1. Rh2V3 (space group Fmmm): DFT-PBEsol electronic DOS in a window of about ±0.4 eV centered on the Fermi energy 1.065 states/eV per atom
2. TaPd6Zn (space group P4/mmm), neutral Zn vacancy, 32-atom cell: DFT-HSE06 electronic DOS in a window of about ±0.4 eV centered on the Fermi energy 0.408 states/eV per atom
3. NbMo2TiS8 (space group Imm2), neutral vacancy on the Mo sublattice (VMo), supercell of 24 atoms: rVV10 (remark: doubtful: the cell, or its vacuum, may be too small for this result) electronic DOS in a window of about ±0.4 eV centered on the Fermi energy 0.468 states/eV per atom, near-EF spin polarization 10.63 %, M_tot per cell 2.016 Bohr magnetons
4. GaMgBa (space group P4/nmm), Sn on the Ga site (SnGa), substitution level 1/8: DFT-r2SCAN electronic DOS in a window of about ±0.4 eV centered on the Fermi energy 0.635 states/eV per atom
5. LaB2C (space group R-3m), Sc on the La site (ScLa) (3-fold site), substitution level 1/6: HISS electronic DOS in a window of about ±0.4 eV centered on the Fermi energy 0.194 states/eV per atom
6. Al3AgTi2 (space group C2/m), Cu on the Ag site (CuAg), substitution level 1/6: DFT-PBEsol electronic DOS in a window of about ±0.4 eV centered on the Fermi energy 0.526 states/eV per atom
7. Sr5Sn2 (space group C2/c): DFT-r2SCAN electronic DOS in a window of about ±0.4 eV centered on the Fermi energy 0.457 states/eV per atom
8. Ti3Mo3Ge2Si (space group P31m): DFT-PBEsol electronic DOS in a window of about ±0.4 eV centered on the Fermi energy 0.787 states/eV per atom
9. In4N2PAs (space group P3m1), neutral In vacancy (next to 4 N), 32-atom cell: MGGAC electronic DOS in a window of about ±0.4 eV centered on the Fermi energy 0.299 states/eV per atom
10. Zr4Ta2Si3C2 (space group C2): HSE03+SOC electronic DOS in a window of about ±0.4 eV centered on the Fermi energy 0.337 states/eV per atom, ΔH_mix relative to Zr4Ta2C5 (C2/m) and Zr4Ta2Si5 (C2/m) 213.1 meV atom⁻¹
11. AlCoSi (space group F-43m), Cu on the Co site (CuCo), substitution level 1/8: HSE12 electronic DOS in a window of about ±0.4 eV centered on the Fermi energy 0.406 states/eV per atom
12. Al2LaCaSi2 (space group P-3m1), neutral Ca self-interstitial (Ca_i), supercell of 24 atoms: HISS+SOC electronic DOS in a window of about ±0.4 eV centered on the Fermi energy 0.287 states/eV per atom